Simulation summary

DFT-PBEsol gives SnSi3O8 (space group Cmmm) (+3.38% shear strain between [010] and [001]) a reciprocal of the direction-averaged inverse hole effective mass of 1.333 m0, a strain energy Es of 3.893 meV/atom and a tangential stress of 4.150 GPa.